Relaxed structures from a DFT study of these cases:
- a 2-atom Rh cluster on bare hexagonal La2O3(0001)
- a single Rh adatom on bare hexagonal La2O3(0001)
- a 3-atom Rh cluster on bare hexagonal La2O3(0001)
- a 4-atom Rh cluster on bare hexagonal La2O3(0001)
- a 5-atom Rh cluster on bare hexagonal La2O3(0001)
- a 6-atom Rh cluster on bare hexagonal La2O3(0001)

They can include metastable forms and reference structures, such as a clean host or a free molecule. Learned potentials proposed many of the starting structures, and made any amorphous part.

A slab (La36O54Rh4, net moment 6 μB), relaxed in rev-vdW-DF2 with the first 45 atoms held:
94
Lattice="11.7859 0 0 -5.893 10.2069 0 0 0 28.8" pbc="T T F"
O 1.963 1.133 2
O 5.892 1.133 2
O 9.821 1.133 2
O -0.001 4.536 2
O 3.928 4.536 2
O 7.856 4.536 2
O -1.965 7.938 2
O 1.963 7.938 2
O 5.892 7.938 2
La -0.001 2.267 2.603
La 3.928 2.267 2.603
La 7.856 2.267 2.603
La -1.965 5.67 2.603
La 1.963 5.67 2.603
La 5.892 5.67 2.603
La -3.93 9.072 2.603
La -0.001 9.072 2.603
La 3.928 9.072 2.603
O 3.928 -0.001 4.106
O 7.856 -0.001 4.106
O 11.785 -0.001 4.106
O 1.963 3.401 4.106
O 5.892 3.401 4.106
O 9.821 3.401 4.106
O -0.001 6.804 4.106
O 3.928 6.804 4.106
O 7.856 6.804 4.106
La 1.963 1.133 5.585
La 5.892 1.133 5.585
La 9.821 1.133 5.585
La -0.001 4.536 5.585
La 3.928 4.536 5.585
La 7.856 4.536 5.585
La -1.965 7.938 5.585
La 1.963 7.938 5.585
La 5.892 7.938 5.585
O -0.001 2.267 6.241
O 3.928 2.267 6.241
O 7.856 2.267 6.241
O -1.965 5.67 6.241
O 1.963 5.67 6.241
O 5.892 5.67 6.241
O -3.93 9.072 6.241
O -0.001 9.072 6.241
O 3.928 9.072 6.241
O 5.885 1.14 8.034
O 9.808 1.119 8.029
O 3.91 4.53 8.036
O 7.879 4.534 8.024
O -0.004 4.553 8.025
O -1.976 7.93 8.02
O 1.975 7.932 8.023
O 5.882 7.951 8.034
O 1.989 1.128 8.06
La -0.014 2.277 8.694
La 3.952 2.285 8.69
La 7.853 2.277 8.707
La -1.965 5.672 8.71
La 1.95 5.673 8.689
La 5.906 5.656 8.694
La -3.931 9.05 8.682
La -0.003 9.063 8.688
La 3.92 9.077 8.685
O 5.938 3.459 10.116
O -0.006 0.047 10.224
O -1.902 3.35 10.164
O 1.878 3.406 10.224
O 3.936 6.784 10.201
O 7.812 6.804 10.156
O 0.014 6.88 10.191
O 1.904 10.153 10.206
O -1.909 10.122 10.256
La 2.005 1.109 11.607
La 5.935 1.089 11.731
La 9.823 1.114 11.737
La 0.017 4.54 11.746
La 7.832 4.535 11.713
La 3.901 4.618 11.713
La -1.946 7.926 11.742
La 1.975 7.936 11.692
La 5.831 7.896 11.686
O 4.02 2.379 12.217
O -1.974 5.652 12.245
O 7.87 2.271 12.267
O 1.949 5.705 12.311
O 5.883 5.663 12.341
O 3.917 9.061 12.297
O -4.016 8.923 12.404
O -0.129 2.321 12.527
O 0.126 9.001 12.583
Rh -1.185 9.736 13.966
Rh 1.139 2 14.104
Rh -3.65 9.905 14.205
Rh 3.641 1.837 14.252

A slab (La36O54Rh4), relaxed in PBEsol with the first 45 atoms held:
94
Lattice="11.7859 0 0 -5.893 10.2069 0 0 0 28.8" pbc="T T F"
O 1.963 1.133 2
O 5.892 1.133 2
O 9.821 1.133 2
O -0.001 4.536 2
O 3.928 4.536 2
O 7.856 4.536 2
O -1.965 7.938 2
O 1.963 7.938 2
O 5.892 7.938 2
La -0.001 2.267 2.603
La 3.928 2.267 2.603
La 7.856 2.267 2.603
La -1.965 5.67 2.603
La 1.963 5.67 2.603
La 5.892 5.67 2.603
La -3.93 9.072 2.603
La -0.001 9.072 2.603
La 3.928 9.072 2.603
O 3.928 -0.001 4.106
O 7.856 -0.001 4.106
O 11.785 -0.001 4.106
O 1.963 3.401 4.106
O 5.892 3.401 4.106
O 9.821 3.401 4.106
O -0.001 6.804 4.106
O 3.928 6.804 4.106
O 7.856 6.804 4.106
La 1.963 1.133 5.585
La 5.892 1.133 5.585
La 9.821 1.133 5.585
La -0.001 4.536 5.585
La 3.928 4.536 5.585
La 7.856 4.536 5.585
La -1.965 7.938 5.585
La 1.963 7.938 5.585
La 5.892 7.938 5.585
O -0.001 2.267 6.241
O 3.928 2.267 6.241
O 7.856 2.267 6.241
O -1.965 5.67 6.241
O 1.963 5.67 6.241
O 5.892 5.67 6.241
O -3.93 9.072 6.241
O -0.001 9.072 6.241
O 3.928 9.072 6.241
O 1.98 1.125 7.99
O 5.874 1.123 7.992
O 9.822 1.135 8.006
O -0.005 4.533 8.004
O 3.929 4.543 7.994
O 7.858 4.536 8.005
O 1.97 7.935 7.994
O 5.884 7.933 7.993
O -1.964 7.956 7.99
La 3.927 2.283 8.643
La 1.946 5.659 8.629
La 5.908 5.661 8.629
La -3.942 9.065 8.644
La 0.012 9.063 8.644
La 3.928 9.09 8.629
La 0.018 2.258 8.665
La 7.838 2.257 8.664
La -1.965 5.691 8.665
O 1.993 3.39 10.074
O 5.863 3.38 10.079
O 9.816 3.4 10.099
O -3.929 6.848 10.08
O 0.003 6.836 10.074
O 3.926 6.803 10.099
O -5.856 10.183 10.079
O 1.93 10.192 10.079
O -1.973 10.201 10.297
La 3.927 4.611 11.502
La 2.028 7.9 11.502
La 5.828 7.901 11.502
La 9.818 1.138 11.574
La -0.002 4.535 11.574
La 7.859 4.532 11.574
La 1.972 1.124 11.673
La 5.885 1.129 11.669
La -1.969 7.949 11.673
O -0.002 2.268 12.117
O 7.857 2.268 12.128
O -1.965 5.668 12.119
O 1.953 5.664 12.113
O 5.903 5.663 12.106
O 3.927 9.085 12.107
O 3.926 2.5 12.35
O -4.133 8.955 12.364
O 0.2 8.955 12.352
Rh 3.931 1.392 14.033
Rh -3.167 9.512 14.043
Rh -0.757 9.512 14.035
Rh 3.936 0.003 16.023

A slab (La36O54Rh4), relaxed in rev-vdW-DF2 with the first 45 atoms held:
94
Lattice="11.7859 0 0 -5.893 10.2069 0 0 0 28.8" pbc="T T F"
O 1.963 1.133 2
O 5.892 1.133 2
O 9.821 1.133 2
O -0.001 4.536 2
O 3.928 4.536 2
O 7.856 4.536 2
O -1.965 7.938 2
O 1.963 7.938 2
O 5.892 7.938 2
La -0.001 2.267 2.603
La 3.928 2.267 2.603
La 7.856 2.267 2.603
La -1.965 5.67 2.603
La 1.963 5.67 2.603
La 5.892 5.67 2.603
La -3.93 9.072 2.603
La -0.001 9.072 2.603
La 3.928 9.072 2.603
O 3.928 -0.001 4.106
O 7.856 -0.001 4.106
O 11.785 -0.001 4.106
O 1.963 3.401 4.106
O 5.892 3.401 4.106
O 9.821 3.401 4.106
O -0.001 6.804 4.106
O 3.928 6.804 4.106
O 7.856 6.804 4.106
La 1.963 1.133 5.585
La 5.892 1.133 5.585
La 9.821 1.133 5.585
La -0.001 4.536 5.585
La 3.928 4.536 5.585
La 7.856 4.536 5.585
La -1.965 7.938 5.585
La 1.963 7.938 5.585
La 5.892 7.938 5.585
O -0.001 2.267 6.241
O 3.928 2.267 6.241
O 7.856 2.267 6.241
O -1.965 5.67 6.241
O 1.963 5.67 6.241
O 5.892 5.67 6.241
O -3.93 9.072 6.241
O -0.001 9.072 6.241
O 3.928 9.072 6.241
O 1.978 1.125 8.034
O 5.877 1.124 8.034
O 9.82 1.14 8.036
O -0.006 4.533 8.036
O 3.927 4.542 8.022
O 7.862 4.532 8.035
O 1.968 7.934 8.023
O 5.887 7.935 8.025
O -1.965 7.955 8.034
La 0.012 2.26 8.712
La 3.928 2.286 8.694
La 7.842 2.26 8.714
La -1.966 5.685 8.713
La 1.948 5.66 8.674
La 5.908 5.66 8.674
La -3.945 9.063 8.695
La 0.015 9.063 8.694
La 3.928 9.091 8.674
O 1.992 3.398 10.163
O 5.861 3.404 10.158
O 9.819 3.401 10.175
O -3.943 6.829 10.161
O 0.011 6.83 10.162
O 3.927 6.804 10.18
O -5.879 10.182 10.161
O 1.949 10.179 10.158
O 3.93 -0.001 10.377
La 3.928 4.608 11.631
La 2.028 7.901 11.63
La 5.829 7.901 11.627
La 9.819 1.13 11.701
La 0.001 4.537 11.702
La 7.853 4.536 11.702
La 1.975 1.126 11.789
La 5.874 1.121 11.791
La -1.965 7.952 11.789
O -0.001 2.266 12.271
O 7.852 2.265 12.268
O -1.966 5.671 12.272
O 1.956 5.664 12.28
O 5.899 5.665 12.28
O 3.928 9.08 12.279
O 3.927 2.478 12.467
O -4.114 8.967 12.459
O 0.185 8.965 12.465
Rh 3.929 1.401 14.222
Rh -3.181 9.504 14.217
Rh -0.749 9.503 14.219
Rh -1.966 10.202 16.219

A slab (La36O54Rh5, net moment 7 μB), relaxed in r2SCAN+rVV10 with the first 45 atoms held:
95
Lattice="11.7859 0 0 -5.893 10.2069 0 0 0 28.8" pbc="T T F"
O 1.963 1.133 2
O 5.892 1.133 2
O 9.821 1.133 2
O -0.001 4.536 2
O 3.928 4.536 2
O 7.856 4.536 2
O -1.965 7.938 2
O 1.963 7.938 2
O 5.892 7.938 2
La -0.001 2.267 2.603
La 3.928 2.267 2.603
La 7.856 2.267 2.603
La -1.965 5.67 2.603
La 1.963 5.67 2.603
La 5.892 5.67 2.603
La -3.93 9.072 2.603
La -0.001 9.072 2.603
La 3.928 9.072 2.603
O 3.928 -0.001 4.106
O 7.856 -0.001 4.106
O 11.785 -0.001 4.106
O 1.963 3.401 4.106
O 5.892 3.401 4.106
O 9.821 3.401 4.106
O -0.001 6.804 4.106
O 3.928 6.804 4.106
O 7.856 6.804 4.106
La 1.963 1.133 5.585
La 5.892 1.133 5.585
La 9.821 1.133 5.585
La -0.001 4.536 5.585
La 3.928 4.536 5.585
La 7.856 4.536 5.585
La -1.965 7.938 5.585
La 1.963 7.938 5.585
La 5.892 7.938 5.585
O -0.001 2.267 6.241
O 3.928 2.267 6.241
O 7.856 2.267 6.241
O -1.965 5.67 6.241
O 1.963 5.67 6.241
O 5.892 5.67 6.241
O -3.93 9.072 6.241
O -0.001 9.072 6.241
O 3.928 9.072 6.241
O 1.998 1.141 8.046
O 5.88 1.139 8.012
O 9.815 1.083 7.985
O 3.939 4.503 8.046
O 2.004 7.968 7.984
O 5.841 7.967 7.98
O 7.865 4.537 8.096
O -0.028 4.55 8.098
O -1.962 7.929 8.096
La -0.018 2.234 8.691
La 7.873 2.231 8.69
La 3.943 2.259 8.677
La -1.982 5.679 8.714
La 1.984 5.7 8.692
La 5.882 5.716 8.69
La -3.975 9.059 8.69
La 0.039 9.075 8.691
La 3.926 9.072 8.699
O 7.533 6.992 10.109
O 0.055 0.072 10.18
O 9.839 3.004 10.208
O 3.892 6.721 10.179
O 0.354 6.983 10.208
O 7.736 0.066 10.257
O 5.977 3.342 10.27
O 1.908 3.437 10.26
O -1.876 10.161 10.27
O -2.006 5.693 11.178
La -0.018 4.548 11.615
La 7.798 4.522 11.633
La -1.985 7.995 11.634
La 2.013 1.102 11.691
La 3.977 4.506 11.69
La 5.916 7.923 11.727
La 5.894 1.132 11.753
La 9.836 1.148 11.762
La 1.959 7.919 11.762
O 3.932 9.07 12.188
O 3.943 2.258 12.281
O 5.905 5.651 12.315
O -3.908 9.069 12.319
O 0.117 2.147 12.554
O 7.769 2.283 12.622
O 2.127 5.629 12.556
O -0.06 9.139 12.621
Rh 9.07 3.147 13.928
Rh -0.156 7.581 13.927
Rh -0.298 3.228 14.244
Rh 0.983 5.447 14.245
Rh -1.53 5.418 14.395

A slab (La36O54Rh5, net moment 7 μB), relaxed in r2SCAN+rVV10 with the first 45 atoms held:
95
Lattice="11.7859 0 0 -5.893 10.2069 0 0 0 28.8" pbc="T T F"
O 1.963 1.133 2
O 5.892 1.133 2
O 9.821 1.133 2
O -0.001 4.536 2
O 3.928 4.536 2
O 7.856 4.536 2
O -1.965 7.938 2
O 1.963 7.938 2
O 5.892 7.938 2
La -0.001 2.267 2.603
La 3.928 2.267 2.603
La 7.856 2.267 2.603
La -1.965 5.67 2.603
La 1.963 5.67 2.603
La 5.892 5.67 2.603
La -3.93 9.072 2.603
La -0.001 9.072 2.603
La 3.928 9.072 2.603
O 3.928 -0.001 4.106
O 7.856 -0.001 4.106
O 11.785 -0.001 4.106
O 1.963 3.401 4.106
O 5.892 3.401 4.106
O 9.821 3.401 4.106
O -0.001 6.804 4.106
O 3.928 6.804 4.106
O 7.856 6.804 4.106
La 1.963 1.133 5.585
La 5.892 1.133 5.585
La 9.821 1.133 5.585
La -0.001 4.536 5.585
La 3.928 4.536 5.585
La 7.856 4.536 5.585
La -1.965 7.938 5.585
La 1.963 7.938 5.585
La 5.892 7.938 5.585
O -0.001 2.267 6.241
O 3.928 2.267 6.241
O 7.856 2.267 6.241
O -1.965 5.67 6.241
O 1.963 5.67 6.241
O 5.892 5.67 6.241
O -3.93 9.072 6.241
O -0.001 9.072 6.241
O 3.928 9.072 6.241
O 1.952 1.109 8.035
O 0.041 4.561 7.98
O 3.894 4.566 7.98
O -1.99 7.941 8.035
O 1.973 7.894 7.98
O 5.9 7.943 8.002
O 9.801 1.137 8.092
O 5.923 1.153 8.131
O 7.849 4.515 8.098
La 0.011 2.313 8.687
La 3.894 2.314 8.68
La 7.886 2.279 8.736
La -1.919 5.656 8.687
La 1.964 5.668 8.71
La 5.851 5.678 8.685
La 0.025 9.021 8.679
La 3.914 9.033 8.684
La -3.941 9.062 8.676
O 1.983 3.349 10.141
O -1.701 3.55 10.084
O -0.03 6.855 10.141
O 5.577 3.569 10.209
O 7.769 6.795 10.244
O 4.039 6.868 10.235
O 1.957 9.861 10.197
O -1.972 10.203 10.235
O 5.832 10.14 10.251
O 7.903 2.299 11.429
La 5.842 1.11 11.498
La 9.909 1.094 11.619
La 7.873 4.632 11.606
La 1.917 1.095 11.688
La -0.013 4.526 11.704
La -2.02 7.921 11.685
La 5.898 7.944 11.746
La 3.954 4.53 11.785
La 1.967 7.961 11.772
O 1.967 5.67 12.197
O -0.004 2.257 12.279
O -1.97 5.676 12.267
O -3.937 9.066 12.311
O 3.755 2.239 12.499
O -0.106 8.941 12.495
O 5.913 5.768 12.608
O 4.03 9.049 12.612
Rh 7.533 2.058 13.778
Rh 6.238 4.271 13.979
Rh 2.799 9.984 13.964
Rh 5.045 2.128 14.126
Rh 0.354 10.127 14.138

A slab (La36O54Rh5, net moment 3 μB), relaxed in r2SCAN+rVV10 with the first 45 atoms held:
95
Lattice="11.7859 0 0 -5.893 10.2069 0 0 0 28.8" pbc="T T F"
O 1.963 1.133 2
O 5.892 1.133 2
O 9.821 1.133 2
O -0.001 4.536 2
O 3.928 4.536 2
O 7.856 4.536 2
O -1.965 7.938 2
O 1.963 7.938 2
O 5.892 7.938 2
La -0.001 2.267 2.603
La 3.928 2.267 2.603
La 7.856 2.267 2.603
La -1.965 5.67 2.603
La 1.963 5.67 2.603
La 5.892 5.67 2.603
La -3.93 9.072 2.603
La -0.001 9.072 2.603
La 3.928 9.072 2.603
O 3.928 -0.001 4.106
O 7.856 -0.001 4.106
O 11.785 -0.001 4.106
O 1.963 3.401 4.106
O 5.892 3.401 4.106
O 9.821 3.401 4.106
O -0.001 6.804 4.106
O 3.928 6.804 4.106
O 7.856 6.804 4.106
La 1.963 1.133 5.585
La 5.892 1.133 5.585
La 9.821 1.133 5.585
La -0.001 4.536 5.585
La 3.928 4.536 5.585
La 7.856 4.536 5.585
La -1.965 7.938 5.585
La 1.963 7.938 5.585
La 5.892 7.938 5.585
O -0.001 2.267 6.241
O 3.928 2.267 6.241
O 7.856 2.267 6.241
O -1.965 5.67 6.241
O 1.963 5.67 6.241
O 5.892 5.67 6.241
O -3.93 9.072 6.241
O -0.001 9.072 6.241
O 3.928 9.072 6.241
O 5.884 1.096 7.974
O 9.84 1.12 8.014
O -0.026 4.517 8
O -1.913 7.943 7.964
O 1.937 7.985 7.987
O 1.946 1.157 8.065
O 7.849 4.554 8.082
O 5.869 7.917 8.101
O 3.961 4.528 8.171
La 3.968 2.196 8.687
La 7.846 2.235 8.676
La -0.022 2.288 8.679
La -1.949 5.712 8.69
La 1.91 5.718 8.674
La 5.933 5.684 8.741
La -3.876 9.047 8.69
La -0.017 9.079 8.708
La 3.89 9.075 8.697
O -3.634 6.955 10.081
O -1.999 10.143 10.075
O 7.886 0.146 10.241
O 5.983 3.072 10.187
O 0.072 6.728 10.189
O 3.57 6.921 10.215
O 9.753 3.323 10.254
O 1.816 3.518 10.253
O 5.856 10.186 10.263
La 3.841 4.529 11.401
O 5.935 5.745 11.358
La 1.844 1.085 11.641
La 7.963 4.502 11.595
La -1.998 7.943 11.713
La 5.842 8.062 11.705
La 9.81 1.149 11.754
La 5.96 1.163 11.756
La 0.016 4.526 11.786
La 1.974 7.933 11.785
O 3.814 2.128 12.174
O -0.013 9.088 12.214
O -0.02 2.26 12.348
O -1.95 5.661 12.277
O -3.969 9.084 12.325
O 3.904 9.119 12.362
O 7.979 2.278 12.72
O 1.897 5.706 12.679
Rh 5.721 5.375 13.51
Rh 4.486 3.112 13.854
Rh 3.311 5.306 14.136
Rh 6.89 3.258 14.178
Rh 5.234 4.518 15.708

A slab (La36O54Rh5, net moment 5 μB), relaxed in PBEsol with the first 45 atoms held:
95
Lattice="11.7859 0 0 -5.893 10.2069 0 0 0 28.8" pbc="T T F"
O 1.963 1.133 2
O 5.892 1.133 2
O 9.821 1.133 2
O -0.001 4.536 2
O 3.928 4.536 2
O 7.856 4.536 2
O -1.965 7.938 2
O 1.963 7.938 2
O 5.892 7.938 2
La -0.001 2.267 2.603
La 3.928 2.267 2.603
La 7.856 2.267 2.603
La -1.965 5.67 2.603
La 1.963 5.67 2.603
La 5.892 5.67 2.603
La -3.93 9.072 2.603
La -0.001 9.072 2.603
La 3.928 9.072 2.603
O 3.928 -0.001 4.106
O 7.856 -0.001 4.106
O 11.785 -0.001 4.106
O 1.963 3.401 4.106
O 5.892 3.401 4.106
O 9.821 3.401 4.106
O -0.001 6.804 4.106
O 3.928 6.804 4.106
O 7.856 6.804 4.106
La 1.963 1.133 5.585
La 5.892 1.133 5.585
La 9.821 1.133 5.585
La -0.001 4.536 5.585
La 3.928 4.536 5.585
La 7.856 4.536 5.585
La -1.965 7.938 5.585
La 1.963 7.938 5.585
La 5.892 7.938 5.585
O -0.001 2.267 6.241
O 3.928 2.267 6.241
O 7.856 2.267 6.241
O -1.965 5.67 6.241
O 1.963 5.67 6.241
O 5.892 5.67 6.241
O -3.93 9.072 6.241
O -0.001 9.072 6.241
O 3.928 9.072 6.241
O 2.006 1.139 8.021
O 5.877 1.141 7.982
O 9.812 1.078 7.959
O 3.945 4.496 8.02
O 2.006 7.973 7.959
O 5.837 7.97 7.955
O 7.861 4.537 8.064
O -0.029 4.551 8.067
O -1.964 7.934 8.064
La 3.946 2.257 8.645
La -0.016 2.232 8.661
La 7.871 2.229 8.659
La -1.988 5.683 8.657
La 1.987 5.7 8.661
La 5.88 5.719 8.661
La -3.978 9.058 8.66
La 0.04 9.078 8.659
La 3.926 9.073 8.661
O 7.505 7.008 10.049
O 0.074 0.102 10.125
O 3.876 6.689 10.125
O 7.716 0.079 10.209
O 9.843 2.983 10.16
O 6.006 3.33 10.239
O 1.904 3.438 10.205
O 0.374 6.992 10.16
O -1.848 10.142 10.239
O -2.027 5.705 11.076
La -0.053 4.567 11.514
La 2.016 1.108 11.622
La 3.974 4.502 11.622
La 7.798 4.511 11.566
La -1.975 8.001 11.566
La 5.911 1.123 11.701
La 9.831 1.144 11.692
La 1.959 7.925 11.692
La 5.929 7.916 11.656
O 3.941 9.064 12.058
O 3.948 2.255 12.173
O 5.902 5.645 12.218
O -3.904 9.075 12.22
O 0.118 2.139 12.508
O 2.135 5.632 12.509
O 7.795 2.232 12.59
O -0.002 9.143 12.59
Rh 9.042 3.239 13.807
Rh -0.249 7.559 13.806
Rh -0.332 3.295 14.07
Rh 0.908 5.443 14.071
Rh -1.513 5.409 14.447

A slab (La36O54Rh5, net moment 5 μB), relaxed in rev-vdW-DF2 with the first 45 atoms held:
95
Lattice="11.7859 0 0 -5.893 10.2069 0 0 0 28.8" pbc="T T F"
O 1.963 1.133 2
O 5.892 1.133 2
O 9.821 1.133 2
O -0.001 4.536 2
O 3.928 4.536 2
O 7.856 4.536 2
O -1.965 7.938 2
O 1.963 7.938 2
O 5.892 7.938 2
La -0.001 2.267 2.603
La 3.928 2.267 2.603
La 7.856 2.267 2.603
La -1.965 5.67 2.603
La 1.963 5.67 2.603
La 5.892 5.67 2.603
La -3.93 9.072 2.603
La -0.001 9.072 2.603
La 3.928 9.072 2.603
O 3.928 -0.001 4.106
O 7.856 -0.001 4.106
O 11.785 -0.001 4.106
O 1.963 3.401 4.106
O 5.892 3.401 4.106
O 9.821 3.401 4.106
O -0.001 6.804 4.106
O 3.928 6.804 4.106
O 7.856 6.804 4.106
La 1.963 1.133 5.585
La 5.892 1.133 5.585
La 9.821 1.133 5.585
La -0.001 4.536 5.585
La 3.928 4.536 5.585
La 7.856 4.536 5.585
La -1.965 7.938 5.585
La 1.963 7.938 5.585
La 5.892 7.938 5.585
O -0.001 2.267 6.241
O 3.928 2.267 6.241
O 7.856 2.267 6.241
O -1.965 5.67 6.241
O 1.963 5.67 6.241
O 5.892 5.67 6.241
O -3.93 9.072 6.241
O -0.001 9.072 6.241
O 3.928 9.072 6.241
O 5.879 1.14 8.022
O 9.814 1.083 7.991
O 2.003 7.969 7.991
O 5.84 7.968 7.984
O 1.998 1.137 8.053
O -0.026 4.55 8.111
O 3.942 4.504 8.053
O 7.863 4.535 8.103
O -1.962 7.933 8.104
La -0.017 2.232 8.706
La 7.873 2.229 8.703
La 3.942 2.259 8.689
La -1.985 5.681 8.714
La 1.986 5.701 8.706
La 5.881 5.718 8.704
La -3.977 9.057 8.704
La 0.04 9.076 8.703
La 3.926 9.073 8.705
O 7.51 7.005 10.126
O 0.058 0.082 10.207
O 9.839 2.99 10.233
O 3.886 6.712 10.207
O 0.365 6.993 10.233
O 7.744 0.063 10.277
O 5.983 3.341 10.303
O 1.92 3.429 10.274
O -1.868 10.157 10.303
O -2.013 5.697 11.166
La -0.037 4.558 11.618
La 2.017 1.105 11.731
La 3.978 4.502 11.73
La 7.804 4.512 11.661
La -1.973 7.995 11.661
La 5.902 1.127 11.793
La 9.827 1.137 11.792
La 1.963 7.931 11.792
La 5.924 7.919 11.766
O 3.939 9.066 12.242
O 3.946 2.257 12.328
O 5.91 5.643 12.355
O -3.898 9.069 12.357
O 0.113 2.159 12.602
O 2.115 5.627 12.602
O 7.789 2.229 12.682
O -0.002 9.149 12.681
Rh 9.016 3.234 13.96
Rh -0.259 7.583 13.959
Rh -0.338 3.287 14.223
Rh 0.911 5.451 14.223
Rh -1.529 5.417 14.636

A slab (La36O54Rh5, net moment 3 μB), relaxed in PBEsol with the first 45 atoms held:
95
Lattice="11.7859 0 0 -5.893 10.2069 0 0 0 28.8" pbc="T T F"
O 1.963 1.133 2
O 5.892 1.133 2
O 9.821 1.133 2
O -0.001 4.536 2
O 3.928 4.536 2
O 7.856 4.536 2
O -1.965 7.938 2
O 1.963 7.938 2
O 5.892 7.938 2
La -0.001 2.267 2.603
La 3.928 2.267 2.603
La 7.856 2.267 2.603
La -1.965 5.67 2.603
La 1.963 5.67 2.603
La 5.892 5.67 2.603
La -3.93 9.072 2.603
La -0.001 9.072 2.603
La 3.928 9.072 2.603
O 3.928 -0.001 4.106
O 7.856 -0.001 4.106
O 11.785 -0.001 4.106
O 1.963 3.401 4.106
O 5.892 3.401 4.106
O 9.821 3.401 4.106
O -0.001 6.804 4.106
O 3.928 6.804 4.106
O 7.856 6.804 4.106
La 1.963 1.133 5.585
La 5.892 1.133 5.585
La 9.821 1.133 5.585
La -0.001 4.536 5.585
La 3.928 4.536 5.585
La 7.856 4.536 5.585
La -1.965 7.938 5.585
La 1.963 7.938 5.585
La 5.892 7.938 5.585
O -0.001 2.267 6.241
O 3.928 2.267 6.241
O 7.856 2.267 6.241
O -1.965 5.67 6.241
O 1.963 5.67 6.241
O 5.892 5.67 6.241
O -3.93 9.072 6.241
O -0.001 9.072 6.241
O 3.928 9.072 6.241
O 5.884 1.092 7.946
O -1.908 7.94 7.934
O 9.846 1.118 7.985
O 1.941 1.164 8.04
O -0.031 4.514 7.971
O 1.936 7.992 7.963
O 3.962 4.523 8.146
O 7.851 4.556 8.053
O 5.864 7.919 8.075
La 7.848 2.233 8.646
La -0.024 2.292 8.639
La 1.903 5.722 8.643
La 3.975 2.185 8.65
La -1.949 5.716 8.656
La 5.936 5.683 8.694
La -3.868 9.046 8.657
La -0.024 9.079 8.674
La 3.887 9.075 8.659
O -3.613 6.971 10.017
O -2.013 10.132 9.987
O 5.991 3.047 10.135
O 0.087 6.71 10.125
O 7.903 0.186 10.196
O 9.733 3.306 10.212
O 1.796 3.542 10.215
O 3.544 6.922 10.172
O 5.85 10.179 10.236
La 3.835 4.53 11.31
O 5.943 5.751 11.264
La 7.973 4.5 11.528
La 1.825 1.083 11.568
La -2.007 7.947 11.632
La 5.831 8.075 11.639
La 9.807 1.149 11.68
La 5.974 1.173 11.69
La 0.021 4.526 11.713
La 1.974 7.928 11.714
O 3.809 2.105 12.094
O -0.015 9.088 12.082
O -1.945 5.668 12.173
O -3.974 9.089 12.237
O -0.022 2.261 12.258
O 3.897 9.118 12.276
O 1.88 5.714 12.626
O 7.994 2.276 12.672
Rh 5.71 5.354 13.37
Rh 4.485 3.122 13.715
Rh 3.306 5.302 14.01
Rh 6.887 3.256 14.062
Rh 5.226 4.511 15.569

A slab (La36O54Rh5, net moment 3 μB), relaxed in rev-vdW-DF2 with the first 45 atoms held:
95
Lattice="11.7859 0 0 -5.893 10.2069 0 0 0 28.8" pbc="T T F"
O 1.963 1.133 2
O 5.892 1.133 2
O 9.821 1.133 2
O -0.001 4.536 2
O 3.928 4.536 2
O 7.856 4.536 2
O -1.965 7.938 2
O 1.963 7.938 2
O 5.892 7.938 2
La -0.001 2.267 2.603
La 3.928 2.267 2.603
La 7.856 2.267 2.603
La -1.965 5.67 2.603
La 1.963 5.67 2.603
La 5.892 5.67 2.603
La -3.93 9.072 2.603
La -0.001 9.072 2.603
La 3.928 9.072 2.603
O 3.928 -0.001 4.106
O 7.856 -0.001 4.106
O 11.785 -0.001 4.106
O 1.963 3.401 4.106
O 5.892 3.401 4.106
O 9.821 3.401 4.106
O -0.001 6.804 4.106
O 3.928 6.804 4.106
O 7.856 6.804 4.106
La 1.963 1.133 5.585
La 5.892 1.133 5.585
La 9.821 1.133 5.585
La -0.001 4.536 5.585
La 3.928 4.536 5.585
La 7.856 4.536 5.585
La -1.965 7.938 5.585
La 1.963 7.938 5.585
La 5.892 7.938 5.585
O -0.001 2.267 6.241
O 3.928 2.267 6.241
O 7.856 2.267 6.241
O -1.965 5.67 6.241
O 1.963 5.67 6.241
O 5.892 5.67 6.241
O -3.93 9.072 6.241
O -0.001 9.072 6.241
O 3.928 9.072 6.241
O 5.886 1.096 7.979
O 9.84 1.12 8.023
O -0.025 4.519 8.008
O -1.914 7.944 7.967
O 1.937 7.984 7.992
O 1.944 1.157 8.069
O 7.848 4.551 8.091
O 5.869 7.918 8.109
O 3.96 4.529 8.18
La 3.969 2.194 8.694
La 7.846 2.232 8.69
La -0.021 2.288 8.685
La -1.95 5.715 8.698
La 1.91 5.72 8.686
La -3.874 9.046 8.7
La -0.018 9.078 8.714
La 3.889 9.072 8.706
La 5.934 5.684 8.751
O -3.626 6.96 10.09
O -2 10.145 10.09
O 5.982 3.057 10.211
O 0.069 6.737 10.202
O 3.561 6.93 10.235
O 7.888 0.14 10.263
O 9.757 3.318 10.283
O 1.811 3.512 10.277
O 5.851 10.185 10.3
La 3.837 4.527 11.434
O 5.934 5.739 11.373
La 7.962 4.498 11.627
La 1.838 1.083 11.677
La -2 7.943 11.739
La 5.834 8.064 11.742
La 9.812 1.145 11.781
La 5.957 1.164 11.79
La 0.011 4.52 11.81
La 1.969 7.939 11.809
O 3.811 2.124 12.23
O -1.95 5.661 12.311
O -0.017 9.09 12.26
O -0.02 2.259 12.396
O -3.97 9.082 12.365
O 3.899 9.118 12.41
O 1.892 5.703 12.71
O 7.984 2.27 12.761
Rh 5.728 5.378 13.536
Rh 4.486 3.125 13.895
Rh 6.911 3.255 14.224
Rh 3.3 5.322 14.173
Rh 5.244 4.542 15.755
